Compound, Symmetry, Functional, Result
Pt2Ag5Au5, C2/m, DFT-r2SCAN, absorptive part of the interband relative permittivity at 0.5 eV 83; absorptive part of the interband relative permittivity at 0.75 eV 63; absorptive part of the interband relative permittivity at 1 eV 34; absorptive part of the interband relative permittivity at 1.25 eV 17; absorptive part of the interband relative permittivity at 1.5 eV 14; absorptive part of the interband relative permittivity at 2 eV 12
LuTc2, P63/mmc, DFT-r2SCAN, absorptive part of the interband relative permittivity at 0.5 eV 86; absorptive part of the interband relative permittivity at 0.75 eV 78; absorptive part of the interband relative permittivity at 1 eV 64; absorptive part of the interband relative permittivity at 1.25 eV 49; absorptive part of the interband relative permittivity at 1.5 eV 42; absorptive part of the interband relative permittivity at 2 eV 29
Ti2MnCoIr2Ga2, P-4m2, DFT-r2SCAN, absorptive part of the interband relative permittivity at 3 eV 25; absorptive part of the interband relative permittivity at 5 eV 13
ZrSnTe, P4/nmm, DFT-r2SCAN, absorptive part of the interband relative permittivity at 0.5 eV 5.7; absorptive part of the interband relative permittivity at 0.75 eV 4.4; absorptive part of the interband relative permittivity at 1 eV 7.8; absorptive part of the interband relative permittivity at 1.25 eV 14; absorptive part of the interband relative permittivity at 1.5 eV 20; absorptive part of the interband relative permittivity at 2 eV 19